{"compound": "amorphous In-Zn-O with In:Zn = 1:5", "system": "Zn atom (neighbours O at 1.91, 1.95 and 1.99 Å; H at 1.71 Å; nearest metal Zn at 2.82 Å; 1.71 Å from the defect) at an O vacancy holding two H (charge 0; as two H on metals; the missing O was bonded to 4 Zn; nearest metals Zn at 1.7 Å, Zn at 2.0 Å, Zn at 2.1 Å, Zn at 2.6 Å and In at 3.1 Å)", "method": "HSE06 on r2SCAN geometries", "remark": "such values missed their lab check; a learned potential made the glass", "quadrupole coupling C_Q of ⁶⁷Zn [MHz]": 20.0, "field-gradient asymmetry η": 0.63}
{"compound": "amorphous In-Ga-O with In:Ga = 1:2", "system": "O atom (bonded to 3 In and 1 Ga; 3.45 Å from the defect) at interstitial H (charge -1; as a hydroxyl; nearest metals Ga at 2.4 Å, In at 2.8 Å, Ga at 2.9 Å, Ga at 3.1 Å and Ga at 3.4 Å)", "method": "HSE06 on r2SCAN geometries", "remark": "such values missed their lab check; a learned potential made the glass; metals trap two of the electrons, and in HSE06 such forms are almost never as stable as charge +1; the sign means little, as η is near 1", "quadrupole coupling C_Q of ¹⁷O [MHz]": 2.16}
{"compound": "Cu-Al compound CuAl2", "space_group": "I4/mcm", "system": "substitutional-interstitial Mn-O pair (Mn on the Cu site), theta phase, supercell of 96 atoms when defect-free", "method": "PBEsol on rescaled r2SCAN geometries", "remark": "not checked against measurements; the functionals find different magnetic states; only an order of magnitude, with no vibrational entropy", "log10 of the equilibrium pairing constant (the pairs' concentration over the product of the lone atoms', all per host atom, in dilute solution at 100 °C)": 2.8, "log10 of the equilibrium pairing constant (the pairs' concentration over the product of the lone atoms', all per host atom, in dilute solution at 400 °C)": 2.2}
{"compound": "amorphous Zr2Al2O7", "system": "reaction Al-O + H2 → Al-H + H-O of one molecule with one Al-O bond, at one 1.83 Å bond picked as typical, with the attacked Al bonded to 5 O, and the leaving O to 2 Al and 1 Zr at angles of 105° and 152° to the bond, in the product", "method": "r2SCAN+rVV10", "remark": "a learned potential made the glass; other bonds change too", "Bader charge of the attacked Al [e]": 2.48, "Bader charge of the leaving O [e]": -1.48, "Bader charge of the molecule's attacking H [e]": -0.67, "Bader charge of the transferred H [e]": 0.61}
{"compound": "W–N hydrolysis step in wet etching of surface-oxidized tungsten nitride by aqueous acid (H3O⁺ on the WO2(OH)-NHWO2OH cluster)", "system": "1 M etchant, +3 explicit H2O, hydrolytic cleavage", "method": "LC-ωPBE-D3(BJ)/SMD//B3LYP-D4", "remark": "this method missed its lab check; the change with temperature is unreliable; the metal has fewer neighbors than in many solids, so may react far more easily than its film; the metal may hold too few waters; ωB97M-V's barriers on metals are below measured ones; forms with a further bridge, which can be much lower, were left out", "log10 of the Eyring rate per bond in s⁻¹ (80 °C, 1 mol/L of etchant)": 6.1, "log10 of the Eyring rate per bond in s⁻¹ (160 °C, 1 mol/L of etchant)": 7.2}
{"compound": "hydroxylated (101) face of α-cristobalite SiO2 with 4.9 OH nm⁻² present as single silanols", "system": "band of the rock of CH3 bonded to Si (the highest in wavenumber of 3 such; 3 modes per cell) at the reacting site before the step O-SiMe3* + Al2Me6 → O-Al2Me5* + SiMe4 (earlier: SiMe3(NMe2) binds at O-H and loses NMe2 as HNMe2), cell area 1.6 nm²", "method": "r2SCAN+rVV10", "share of the named motion in the band [%]": 70}
{"compound": "short-circuited V(001)/PbZr0.5Ti0.5O3(001)/V(001) capacitor with a tetragonal P4mm film", "system": "16 cation planes thick, ending in (Zr,Ti)O2 below and PbO above, ordered alloy, bcc V strained to fit the film, single domain, polarized toward the top interface, at the interface that the polarization points away from", "method": "r2SCAN+rVV10", "remark": "not checked against measurements; the electrode is strained by up to 5.3%", "distance from the film's outermost cations to the electrode's first plane [Å]": 2.36, "buckling of the electrode's first plane [Å]": 0.02, "Bader charge of the nearer half of the electrode [e/nm²]": 4.33, "mean Bader charge of the film's outermost O [e]": -1.29, "greatest height of the film's O beyond its outermost cations [Å]": 0.46}
{"compound": "Co", "space_group": "Fm-3m", "system": "loosely packed step along the [11-2] direction on the (111) facet, unreconstructed monolayer-high step modeled by a (354) vicinal slab with 9.8 Å terraces, at the Co site having 10 neighbors within a radius of 2.94 Å", "method": "PBEsol", "outward displacement from the bulk site (normal to the vicinal surface) [Å]": 0.03, "mean change in its bond lengths from the bulk [%]": -0.2, "centre of its occupied d states (relative to the Fermi level) [eV]": -2.12, "atomic magnetic moment [μB]": 1.67}
{"compound": "hexagonal La2O3", "system": "complex of Y substituting for La and an interstitial H atom (Y(La)–H(i)), charge 0, spin 1/2, about Cs symmetry, nucleus: Y with 7 O at 2.24 to 2.74 Å, part of the defect, 4.8 Å from the atom with the most spin", "method": "HSE06", "remark": "this charge is never the stable one", "net spin on the atom (in its Voronoi cell) [electrons]": 0.002, "net s spin on the atom (in its PAW sphere) [electrons]": 0.001, "net p spin on the atom (in its PAW sphere) [electrons]": 0.002, "net d spin on the atom (in its PAW sphere) [electrons]": 0.002}
{"compound": "pristine GaN (10-10) facet", "system": "C atom (bonded to 3 H and In; C-In 2.17 Å) of intact adsorbed InMe3, adsorbate coverage of 1.01 per nm²", "method": "PBEsol ΔSCF on r2SCAN+rVV10 geometries", "remark": "not checked against measurements; at best metastable, as a reacted form is lower", "core-level C 1s binding-energy shift (relative to C bonded to 3 H and In in gaseous InMe3) [eV]": -1.11}
{"compound": "reaction Al(iPr-amd)Cl* → AlCl* + iPr-amd* on Al-terminated NiAl(100)", "system": "iPr-amd: N,N'-diisopropylacetamidinate", "method": "r2SCAN+rVV10//rev-vdW-DF2", "remark": "this method puts whole depositions too far uphill", "reaction energy (each species adsorbed separately) [eV]": -0.25}
{"compound": "β-Ga2O3", "space_group": "C2/m", "system": "complex of C substituting for O and Zn substituting for Ga (C(O)–Zn(Ga)), 0 charge state, total spin 1/2, 4-coordinate Ga site (average Ga–O distance 1.84 Å) and 3-coordinate O site (average O–Ga distance 1.87 Å), approximate point group C1", "method": "HSE06", "net spin on all the C atoms [electrons]": 0.65, "net spin on all the Ga atoms [electrons]": 0.04, "net spin on all the O atoms [electrons]": 0.20, "net spin on all the Zn atoms [electrons]": 0.10}